## gaseous Ni(OMe)⁻, anion of: methoxonickel
ωB97M-V//ωB97X-D3(BJ) results
remark: a ground state's spin is unsure; an electronic state is unsure
2S+1 (ground state): 3

## gaseous GaMe(tBu)⁺, cation of: (tert-butyl)(methyl)gallium
ωB97M-V//ωB97X-D3(BJ) results
2S+1 (ground state): 1

## gaseous Ru(cyclo[C(CHCH3)CHCHCHCH])(dmpd), dmpd: 2,4-dimethylpentadienyl
ωB97M-V//ωB97X-D3(BJ) results
multiplicity of the electronic ground state: 2

## gaseous Mo(SiH2Cl)Cl4
ωB97M-V//ωB97X-D3(BJ) results
multiplicity of the electronic ground state: 2

## gaseous Pb(OH)3⁺, cation of: trihydroxolead
ωB97M-V//ωB97X-D3(BJ) results
2S+1 (ground state): 1

## gaseous Fe(C5Me5)2
ωB97M-V//PBE0-D3(BJ) results
ground-state 2S+1: 1

## gaseous MoMe5⁺, rearranged, cation of: pentamethylmolybdenum
ωB97M-V//ωB97X-D3(BJ) results
2S+1 (ground state): 3

## gaseous RhI4⁺, rearranged, cation of: rhodium tetraiodide
ωB97M-V//ωB97X-D3(BJ) results
remark: a ground state's spin is unsure
2S+1 (ground state): 3

## gaseous RhI4, name: rhodium tetraiodide
ωB97M-V//ωB97X-D3(BJ) results
2S+1 (ground state): 2

## gaseous Si(NMe2)2(OH)⁺, cation of: bis(dimethylamido)(hydroxo)silicon
ωB97M-V//ωB97X-D3(BJ) results
2S+1 (ground state): 1

## gaseous TaFCl⁺, cation of: chlorofluorotantalum
ωB97M-V//ωB97X-D3(BJ) results
2S+1 (ground state): 3

## gaseous [Mo(OEt)5]2
ωB97M-V//PBE0-D3(BJ) results
remark: a ground state's spin is unsure
ground-state 2S+1: 3